Computed values

formula & symmetry & system & functional & remark & result \\
\hline
gas-phase protolysis Mo(CH2CHCH2)Cp(CO)2 + N2H4 → Mo(CH2CHCH2)(NH2NH)(CO)2 + CpH & - & - & ωB97X-D3(BJ) & - & ΔS‡(298 K, 1 bar) relative to separated reactants on the singlet surface -175.1 J/(mol K); ΔZPE‡ (singlet, relative to separated reactants) -9.5 kJ/mol \\
isolated Pd atom on defective free-standing ML 1T-HfSe$_{2}$ (one V_Se, upper Se sublayer) & - & adsorbed from above, 47-atom sheet supercell & HSE06+rVV10 on r2SCAN+rVV10 geometries & - & highest occupied level relative to vacuum on the atom side -6.21 eV; energy of the lowest unoccupied state referenced to the atom-side vacuum level -4.72 eV \\
the gas-phase ion-pair formation e⁻ + BH3(OMe2) → BH2(OMe2)⁺ + H⁻ + e⁻ & - & - & ωB97M-V//ωB97X-D3(BJ) & not checked against measurements & thermochemical threshold E$_{th}$(0 K) 8.53 eV \\
4H-silicon carbide & - & yttrium-on-carbon substitution, 2a site, CN = 4 (Si), d$_{avg}$ = 1.89 Å & r²SCAN & - & Bader charge on Y for defect charge state q = +5 1.80 e; Bader charge on Y for defect charge state q = +4 1.69 e; Bader charge on Y for defect charge state q = +3 1.37 e; Bader charge on Y for defect charge state q = +2 1.29 e; Bader charge on Y for defect charge state q = +1 1.22 e; Bader charge on Y for defect charge state q = -1 1.41 e \\
hydrolysis of Ti(OH)$_{3}$–OTi(OH)$_{3}$ (a cluster mimicking TiO$_{2}$) at the Ti–O bond promoted by NH$_{3}$(aq) & - & hydrolytic pathway, 1 M etchant, 3 added explicit waters & ωB97M-V/C-PCM//B3LYP-D4 & this method missed its lab check; the metal has fewer neighbors than in many solids, so may react far more easily than its film; the metal may hold too few waters; ωB97M-V's barriers on metals are below measured ones; forms with a further bridge, which can be much lower, were left out & maximum Gibbs energy rise from the reactants or any minimum to a later transition state at 25 °C 35.9 kJ/mol; decadic logarithm of the Eyring–Polanyi rate per bond in s⁻¹ at 25 °C with etchant at 1 mol dm⁻³ 6.5 \\
magnesium (Mg) & No. 139 & - & r²SCAN & not checked against measurements; in this method it relaxed into a higher symmetry; the lattice has imaginary phonons at 295 K in one or more functionals & spin-summed Fermi surface area 37.5 Å⁻²; Fermi velocity averaged over the Fermi surface 13.0 ×10⁵ m/s; electronic density of states at the Fermi energy, N(E$_{F}$) 0.426 states/(eV atom) \\
wurtzite Al0.67Sc0.33N with Hf on 2.08% of the cation sites and C on 2.08% of the anion sites & - & stress-free, one quasi-random Al31Sc16HfCN47 cell & r2SCAN+rVV10 & - & density 3.586 g/cm^3; ω$_{eff}$,⊥ of the polar phonons (⊥ c) 611 cm^-1; effective polar phonon frequency along c 475 cm^-1 \\
O vacancy with added NH near the interface of Si4O5N2 on Si(001) & - & 0.3 Å into the a-Si$_{4}$O$_{5}$N$_{2}$ from interface 1 & HSE & one site in one model; shallow levels aren't counted & Fermi-level-independent charge state within the band gap of Si 0.00 e \\
amorphous InGaZnO4 of low density (4.75 g/cm³) & - & O atom (bonded to 2 In and 1 Zn; 2.85 Å from the defect) at interstitial H (charge +1; as a hydroxyl; nearest metals Ga at 2.6 Å, In at 2.8 Å, Ga at 2.9 Å, Zn at 3.0 Å and Zn at 3.4 Å) & r²SCAN & such values missed their lab check; a learned potential made the glass; the sign means little, as η is near 1 & ¹⁷O quadrupolar coupling constant C_Q -5.46 MHz; electric-field-gradient (EFG) asymmetry η 0.91 \\
interstitial F atom at the Σ5 (310)[001] symmetric tilt boundary of L1₂ Al$_{3}$Sc & - & one segregated atom for every 1.06 nm² of boundary & GGA-PBEsol & not checked against measurements & solute-induced change in the work of separation per solute atom in the Rice-Wang model, solute staying where cleavage leaves it (negative = embrittling) -1.12 eV \\
gas-phase reaction ZnCl(NHEt) → ZnCl(NH2) + C2H4 & - & - & ωB97M(2)//PBE0-D3(BJ) & not checked against measurements & ΔrH(298 K) 64.1 kJ/mol \\
TaNBr$_{2}$* dissociation to TaNBr* + Br* over ε-TaN(10$\bar{1}$1) with N termination & - & - & rev-vdW-DF2 & this method missed its lab check & E$_{TS}$ − E$_{IS}$, with the adsorbed reactant as initial state 0.30 eV \\